Simulation summary

| Formula | Case | Functional | Remark | Lattice thermal conductivity perpendicular to the c axis at 300 K [W m-1 K-1] | Lattice thermal conductivity along the c axis at 300 K [W m-1 K-1] |
|---|---|---|---|---|---|
| 4H-carborundum | vanadium-on-Si substitution, 4H polytype, quasi-cubic (k) Si site, charge +1, no free-carrier scattering, 1e20 defects/cm³ | HSE06 (partly with r2SCAN force constants) + T-matrix and Boltzmann transport | the same calculation in r2SCAN missed its lab check on dopants that give free carriers; the defect's scattering is probably a little low; from a small supercell, whose images affect the defect strongly | 281 | 239 |